Simulation summary

At the r2SCAN+rVV10 level, a substrate-free ZrO₂ film 8 cation layers thick, cut parallel to the (001) plane of the tetragonal P42/nmc crystal (top and bottom surfaces each with 2 H₂O added per 26 Å², Miller indices of the 3.6 × 3.6 × 5.2 Å cell) (remark: not checked against measurements; it may have no barrier to the lower form; only metastable) shows a mean metal–ligand bond distance ⟨d⟩ in metal layer 1 numbered from the surface and averaged over the two faces of 2.193 Å, a mean metal–ligand bond distance ⟨d⟩ in metal layer 2 numbered from the surface and averaged over the two faces of 2.162 Å, a mean metal–ligand bond distance ⟨d⟩ in metal layer 3 numbered from the surface and averaged over the two faces of 2.172 Å and a mean metal–ligand bond distance ⟨d⟩ in metal layer 4 numbered from the surface and averaged over the two faces of 2.167 Å. According to r2SCAN+rVV10, a free-standing (211) slab of antipolar orthorhombic (Pbca) HfO₂ with 5 cation layers (10.0 × 5.2 × 5.0 Å cell setting, bare surfaces, lateral lattice parameters relaxed, areas from the unrelaxed slab) (remark: not checked against measurements) has a mean metal–ligand bond distance ⟨d⟩ in metal layer 1 numbered from the surface and averaged over the two faces of 2.102 Å, a mean metal–ligand bond distance ⟨d⟩ in metal layer 2 numbered from the surface and averaged over the two faces of 2.122 Å and a mean metal–ligand bond distance ⟨d⟩ in metal layer 3 numbered from the surface and averaged over the two faces of 2.122 Å. According to r2SCAN+rVV10, a slab model of the orthorhombic Pca21 Hf₀.₅Zr₀.₅O₂ (010) surface (free-standing, 2 cation layers) (polar axis [001], Hf planes alternating with Zr planes, O → 2 F substitution at a coverage of 2 per 27 Å² on each surface) (remark: not checked against measurements; it may have no barrier to the lower form; only metastable) has a mean metal–ligand bond distance ⟨d⟩ in metal layer 1 numbered from the surface and averaged over the two faces of 2.087 Å. According to r2SCAN+rVV10, a free-standing (110) film of 4 cation layers cut from rutile (P42/mnm) GeO2 (2×1 cell, with 2 × (O replaced by NH) on each face per 36 Å² cell) (remark: not checked against measurements) has a mean metal–ligand bond distance ⟨d⟩ in metal layer 1 numbered from the surface and averaged over the two faces of 1.892 Å and a mean metal–ligand bond distance ⟨d⟩ in metal layer 2 numbered from the surface and averaged over the two faces of 1.887 Å. According to r2SCAN+rVV10, an unsupported ultrathin film of alpha-phase Ga₂O₃ (corundum, R3̄c) consisting of 6 cation layers parallel to (112̄0) (top and bottom surfaces each with 2 HF added per 39 Å², Miller indices of the 5.0 × 5.0 × 13.4 Å cell) (remark: not checked against measurements) has a mean metal–ligand bond distance ⟨d⟩ in metal layer 1 numbered from the surface and averaged over the two faces of 1.949 Å, a mean metal–ligand bond distance ⟨d⟩ in metal layer 2 numbered from the surface and averaged over the two faces of 1.980 Å and a mean metal–ligand bond distance ⟨d⟩ in metal layer 3 numbered from the surface and averaged over the two faces of 1.984 Å. According to r2SCAN+rVV10, an unsupported ultrathin film of alpha-phase Al₂O₃ (corundum, R3̄c) consisting of 12 cation layers parallel to (101̄0) (indexing cell: 4.8 × 4.8 × 13.0 Å, adsorbate: O (as peroxide), coverage per face: 2 O per 62 Å² cell) (remark: not checked against measurements) has a mean metal–ligand bond distance ⟨d⟩ in metal layer 1 numbered from the surface and averaged over the two faces of 1.804 Å, a mean metal–ligand bond distance ⟨d⟩ in metal layer 2 numbered from the surface and averaged over the two faces of 1.882 Å, a mean metal–ligand bond distance ⟨d⟩ in metal layer 3 numbered from the surface and averaged over the two faces of 1.893 Å, a mean metal–ligand bond distance ⟨d⟩ in metal layer 4 numbered from the surface and averaged over the two faces of 1.899 Å, a mean metal–ligand bond distance ⟨d⟩ in metal layer 5 numbered from the surface and averaged over the two faces of 1.899 Å and a mean metal–ligand bond distance ⟨d⟩ in metal layer 6 numbered from the surface and averaged over the two faces of 1.898 Å. According to r2SCAN+rVV10, a free-standing (110) film of 2 cation layers cut from rutile (P42/mnm) TiO2 (bare) (remark: not checked against measurements) has a mean metal–ligand bond distance ⟨d⟩ in metal layer 1 numbered from the surface and averaged over the two faces of 1.913 Å. At the r2SCAN+rVV10 level, an unsupported (110) thin film of fluorite-structured CeO₂ (Fm-3m) with 8 cation layers (after adsorption of 2 H₂O per 42 Å² on each of the two surfaces) (remark: not checked against measurements) shows a mean metal–ligand bond distance ⟨d⟩ in metal layer 1 numbered from the surface and averaged over the two faces of 2.302 Å, a mean metal–ligand bond distance ⟨d⟩ in metal layer 2 numbered from the surface and averaged over the two faces of 2.348 Å, a mean metal–ligand bond distance ⟨d⟩ in metal layer 3 numbered from the surface and averaged over the two faces of 2.350 Å and a mean metal–ligand bond distance ⟨d⟩ in metal layer 4 numbered from the surface and averaged over the two faces of 2.350 Å.